First-principles data

| crystal | space group | system | method | result |
|---|---|---|---|---|
| Ge2O6TiZr | P4mm, tetragonal | - | r2SCAN | effective mass of electrons 0.43 m_0 |
| AuCuNa2O4 | Amm2, orthorhombic | - | PBEsol | density ρ 5.448 g/cm³; b lattice parameter 3.647 Å; cell parameter along the c axis 10.97 Å; average distance from the Na site to its first coordination shell 2.580 Å |
| SnGeSi2O8 | Immm | at 12 GPa | PBEsol | distance from oxygen to the furthest atom in its first coordination sphere 1.982 Å; volume strain ε_V -4.315 % |
| YOH | Fddd | - | HSE06 | theoretical minimum direct energy gap 3.712 eV |